BH3 adsorbed on Mo(110) precovered with 2.9 (CH3)3CN per nm², 1.75 nm² cell; RPBE//rev-vdW-DF2 (remark: the same calculation in rev-vdW-DF2 missed its lab check on clean surfaces; the clean surface's cell may differ in width); E_ads − E_ads(clean surface), positive if weaker: 0.40 eV
atomic H adsorbed on Al/Ni-terminated NiAl(110) precovered with 2.4 (Cp) per nm², in-plane cell area 1.64 nm²; optB88-vdW//rev-vdW-DF2 (remark: the same calculation in rev-vdW-DF2 missed its lab check on clean surfaces; the search may have missed a lower arrangement of the layer; the clean surface's cell may differ in width); E_ads − E_ads(clean surface), positive if weaker: 0.01 eV
HCl adsorbed on Ir(111) precovered with 5.8 I per nm², 1.03 nm² cell; rev-vdW-DF2 (remark: this method missed its lab check on clean surfaces; it binds differently on the clean surface); E_ads − E_ads(clean surface), positive if weaker: -0.20 eV
Al(CH3)3 adsorbed on Ru(0001) precovered with 5.9 CH3 per nm², 1.02 nm² cell; r2SCAN+rVV10//rev-vdW-DF2 (remark: the same calculation in rev-vdW-DF2 missed its lab check on clean surfaces; the layer rearranges into a higher form than its reference, and a lower one may exist; an adsorbed state may be short-lived); E_ads − E_ads(clean surface), positive if weaker: 0.91 eV
Al(dmap) adsorbed on Al-terminated θ-CuAl2(001) precovered with 2.7 dmap per nm², 1.83 nm² cell, dmap: 1-dimethylamino-2-propoxide; optB88-vdW//rev-vdW-DF2 (remark: the same calculation in rev-vdW-DF2 missed its lab check on clean surfaces; the surface itself rearranges; the search may have missed a lower arrangement of the layer; the clean surface's cell may differ in width; it binds differently on the clean surface); E_ads − E_ads(clean surface), positive if weaker: 1.84 eV
adsorbed HCOO on Rh(111) (cyclopentadienyl precoverage 1.9 nm⁻²), in-plane cell area 1.57 nm²; optB88-vdW//rev-vdW-DF2 (remark: the same calculation in rev-vdW-DF2 missed its lab check on clean surfaces; the clean surface's cell may differ in width); E_ads − E_ads(clean surface), positive if weaker: -0.14 eV
Co(tmeda)Cl2 adsorbed on Co/Si-terminated CoSi(100) precovered with 16.6 Si per nm², 1.56 nm² cell, tmeda: tetramethylethylenediamine; rev-vdW-DF2 (remark: this method missed its lab check on clean surfaces; the surface itself rearranges; the layer rearranges into a lower form than its reference; an adsorbed state may be short-lived; it binds differently on the clean surface); E_ads − E_ads(clean surface), positive if weaker: 0.92 eV
adsorbed SiH3SiH2 on a NiSi(111) surface terminated by nickel and silicon and already carrying 1.9 acetylacetonate ligands per square nanometer, 1.54 nm² cell, acac: acetylacetonate; rev-vdW-DF2 (remark: this method missed its lab check on clean surfaces; the clean surface's cell may differ in width); E_ads − E_ads(clean surface), positive if weaker: 0.21 eV